First-principles data

Within PBEsol+D3(BJ), Ga₂AlNP₂ (space group I4̄m2) (uniaxial [001] strain of -1.5%) is found to have a mean atomic volume of 16.5 Å^3/atom. ordered Cs₀.₂₅Rb₀.₂₅K₀.₅O (space group C2) was studied in SCAN+rVV10, where its mean atomic volume equals 21.2 Å^3/atom. Within HSE06, MgYPd4 (space group F-43m) is found to have a mean atomic volume of 17.8 Å^3/atom. Ba₂MgS₂Br₂ (space group I4/mmm) (-1% equibiaxial strain in (100)) was studied in PBEsol, where its mean atomic volume equals 27.9 Å^3/atom. GaAl₂PSb₂ (space group P3m1) (+1.2% equibiaxial strain in (0001)) was studied in PBEsol, where its mean atomic volume equals 26.6 Å^3/atom. Within r2SCAN, Cs₂SiCl₆ (space group Fm3̄m) is found to have a mean atomic volume of 30.0 Å^3/atom. Within PBEsol, LiCdSeI (space group R3m) is found to have a mean atomic volume of 29.6 Å^3/atom. ZnY₂F₈ (space group C2/m) was studied in PBEsol, where its mean atomic volume equals 13.1 Å^3/atom. HgNO₂ (space group P2₁/c) (P = 6 GPa) was studied in r²SCAN+D4, where its mean atomic volume equals 13.0 Å^3/atom. CsAgPo (space group P4/nmm) was studied in PBEsol, where its mean atomic volume equals 36.4 Å^3/atom. Within r²SCAN+D4, GaAl₃N₃As (space group Pm) (uniaxial [100] strain of -0.8%) is found to have a mean atomic volume of 13.0 Å^3/atom. Ba₂InO₃F (space group P4/nmm) was studied in SevenNet-l3i5 (machine-learned potential), where its mean atomic volume equals 18.1 Å^3/atom. Within Stillinger-Weber (force field), Cd₅ZnS₅Se (space group P3m1) is found to have a mean atomic volume of 24.5 Å^3/atom. Within r2SCAN, Ba₂CuO₂F (space group R3̄m) (-1% equibiaxial strain in (0001)) is found to have a mean atomic volume of 21.4 Å^3/atom. AgGa₃As₂Te₂ (space group P4̄m2) was studied in PET-OMAD-S (machine-learned potential), where its mean atomic volume equals 26.2 Å^3/atom. ordered PtAl₀.₇₅Ga₀.₂₅ (space group Im3̄m) was studied in r2SCAN, where its mean atomic volume equals 14.5 Å^3/atom. Within PET-MAD-S 1.6 (machine-learned potential), ordered YSc₀.₅In₀.₅N₂ (space group P4/mmm) is found to have a mean atomic volume of 13.4 Å^3/atom. Nb₃W (space group Pm3̄n) was studied in PBEsol, where its mean atomic volume equals 17.3 Å^3/atom. Within PBEsol, ordered In₀.₂Ga₀.₄Al₀.₄P (space group Imm2) is found to have a mean atomic volume of 21.2 Å^3/atom. Within r2SCAN, LuLiSTe (space group R-3m) is found to have a mean atomic volume of 24.1 Å^3/atom. K₂CuIrH₆ (space group P3̄m1) (-0.5% equibiaxial strain in (0001)) was studied in MACE-MPA-0+D3(BJ) (machine-learned potential), where its mean atomic volume equals 13.1 Å^3/atom. Within mBEEF, LaPtSb (space group P6₃/mmc) is found to have a mean atomic volume of 25.0 Å^3/atom. Within AM05, Co₂NiAl₃ (space group P4/mmm) is found to have a mean atomic volume of 11.4 Å^3/atom. Within PBEsol, Sr₂Hf₃S₈ (space group C2/m) (P = 2 GPa) is found to have a mean atomic volume of 23.9 Å^3/atom. Within PET-OMat-S (machine-learned potential), ordered ZnS₀.₂₅Se₀.₅Te₀.₂₅ (space group I4̄) is found to have a mean atomic volume of 24.1 Å^3/atom. SiSn (space group P-6m2) was studied in SevenNet-0+D3(BJ) (machine-learned potential), where its mean atomic volume equals 26.9 Å^3/atom. GaAl₂Sb₃ (space group I4̄m2) (P = 1 GPa) was studied in PBEsol+D3, where its mean atomic volume equals 28.4 Å^3/atom. Within r²SCAN+SOC, LuScSe2 (space group R3m) is found to have a mean atomic volume of 21.4 Å^3/atom. Within vdW-DF3-opt1, SrC6 (space group R-3m) is found to have a mean atomic volume of 11.3 Å^3/atom. Within PET-MAD-S 1.6 (machine-learned potential), InGa₂P₂As (space group I4̄m2) is found to have a mean atomic volume of 22.9 Å^3/atom. Within BEEF-vdW, SrAg₂GaSn (space group Imm2) is found to have a mean atomic volume of 25.0 Å^3/atom. Within vdW-DF3-opt2, Ba₂Pt₂RhAuB₄ (space group C222) is found to have a mean atomic volume of 17.7 Å^3/atom.